DFT results

| Crystal | Space group | System | Theory | Remark | Energy relative to the FM-initialized state [meV per Cr atom] |
|---|---|---|---|---|---|
| Sb2CrO2S3 | I4/mmm | no spin | DFT (r2SCAN) | doubtful: it includes the strain energy of another functional's geometry | 1733 |